BiHf2Ir2Sb [P-4m2] was studied in DFT-r2SCAN, where its excess enthalpy over a mechanical mixture of F-43m HfIrSb and F-43m HfIrBi equals 2.951 meV/atom.